First-principles data

r2SCAN+rVV10 predicts that MgZn2-type YRu2 has a ρ of 9.23 g/cm^3, a decomposition energy ΔEd (compound minus competing phases) of -116 meV/atom, a cohesive energy per atom of 6.21 eV/atom and an electronic density of states at the Fermi level N(EF) of 1.00 per eV per atom.
r2SCAN gives Pr3BiO4Br4 [Pmm2] a ρ of 6.37 g/cm^3 and a decomposition energy ΔEd (compound minus competing phases) of -8 meV/atom.
r2SCAN gives Y4Ni3Ge [Pmm2] a ρ of 5.99 g/cm^3, a decomposition energy ΔEd (compound minus competing phases) of 39 meV/atom, a cohesive energy per atom of 4.82 eV/atom and an electronic density of states at the Fermi level N(EF) of 0.72 per eV per atom.
r2SCAN gives BaZn3ScGaO7 [P63mc] a ρ of 5.54 g/cm^3, a decomposition energy ΔEd (compound minus competing phases) of -7 meV/atom and a cohesive energy per atom of 4.95 eV/atom.
r2SCAN+rVV10 predicts that Ag3TeS [P21/c] has a ρ of 7.22 g/cm^3, a decomposition energy ΔEd (compound minus competing phases) of 29 meV/atom and a cohesive energy per atom of 3.08 eV/atom.
r2SCAN gives Cu2BeSiTe4 [I-42m] (ISPIN = 1) a ρ of 5.57 g/cm^3 and a cohesive energy per atom of 3.35 eV/atom.
r2SCAN gives Pr7Ni3 [P63mc] a ρ of 6.96 g/cm^3, a decomposition energy ΔEd (compound minus competing phases) of 6 meV/atom and an electronic density of states at the Fermi level N(EF) of 1.00 per eV per atom.
r2SCAN+rVV10 predicts that Y2Zn15Ga2 [R-3m] has a ρ of 7.34 g/cm^3, a decomposition energy ΔEd (compound minus competing phases) of 9 meV/atom, a cohesive energy per atom of 2.39 eV/atom and an electronic density of states at the Fermi level N(EF) of 0.21 per eV per atom.
r2SCAN+D4 gives Bi3O2S3 [I4/mmm] a ρ of 7.61 g/cm^3 and a decomposition energy ΔEd (compound minus competing phases) of 32 meV/atom.
r2SCAN gives Zr6O [R-3] (ISPIN = 1) a ρ of 6.54 g/cm^3, a cohesive energy per atom of 6.16 eV/atom and an electronic density of states at the Fermi level N(EF) of 0.412 per eV per atom.
r2SCAN gives Ti2IrB2 [Pnnm] a ρ of 9.24 g/cm^3, a decomposition energy ΔEd (compound minus competing phases) of 76 meV/atom, a cohesive energy per atom of 6.73 eV/atom and an electronic density of states at the Fermi level N(EF) of 0.42 per eV per atom.
r2SCAN+U predicts that KSrMnO4 [P212121] has a ρ of 3.86 g/cm^3 and a decomposition energy ΔEd (compound minus competing phases) of -15 meV/atom.
r2SCAN gives Zr16H [P3m1] (ISPIN = 1) a ρ of 6.39 g/cm^3, a cohesive energy per atom of 5.51 eV/atom and an electronic density of states at the Fermi level N(EF) of 0.858 per eV per atom.
optB86b-vdW predicts that CdI2-type SiS2 has a ρ of 2.79 g/cm^3 and a decomposition energy ΔEd (compound minus competing phases) of 55 meV/atom. Experiment gives SiS2 (Ibam) a density of 2020 kg/m³ (298 K).
r2SCAN predicts that YPtP [P-6m2] has a ρ of 9.16 g/cm^3, a decomposition energy ΔEd (compound minus competing phases) of -70 meV/atom, a cohesive energy per atom of 5.91 eV/atom and an electronic density of states at the Fermi level N(EF) of 0.36 per eV per atom.
r2SCAN gives Bi25VO40 [C2] a ρ of 9.00 g/cm^3, a decomposition energy ΔEd (compound minus competing phases) of 3 meV/atom and a cohesive energy per atom of 4.02 eV/atom.